triclinic KFeNpN3 (P-1) by r²SCAN -> hole mass (at 15° from [1−11]) 13 m_e, hole mass (at 33° from a) 20 m_e